## LaSbO4 (I41/a)
SG4 results
mh* (harmonic average over directions): 3.732 m_e
elastic stiffness coefficient c11: 191.6 GPa
elastic stiffness coefficient c12: 123.4 GPa
elastic stiffness coefficient c13: 72.51 GPa
elastic stiffness coefficient c33: 162.0 GPa

## GaSbO4 (P2/c)
r2SCAN results
remark: doubtful
mh* (harmonic average over directions): 4.826 m_e

## Li₂SSe₂TeTl₂ (P1)
r2SCAN results
mh* (harmonic average over directions): 0.373 m_e
highest zone-center phonon frequency of the computed cell: 362.0 cm-1
mixing energy relative to Li₂Tl₂STe₃ and Li₂Tl₂SSe₃ in the C2 structure: 4.130 meV/atom

## AgAs₂CuGa₄Te₄ (C222)
HISS results
mh* (harmonic average over directions): 0.202 m_e

## Pb₄SSe₂Te (Pmm2)
optB86b-vdW results
remark: doubtful: the gap is so narrow that the bands may be inverted
mh* (harmonic average over directions): 0.125 m_e

## Ge₇Si₃ (R3m)
MVS results
mh* (harmonic average over directions): 0.167 m_e

## K₃NbO₉Ta₂ (P-3m1)
r2SCAN results
remark: doubtful
mh* (harmonic average over directions): 1.476 m_e

## Al₄AsP₂Sb (I-4)
r2SCAN results
mh* (harmonic average over directions): 0.416 m_e
GH: 44.60 GPa
Young's modulus (Voigt–Reuss–Hill average): 112.1 GPa
elastic stiffness coefficient c11: 117.9 GPa
elastic stiffness coefficient c12: 55.97 GPa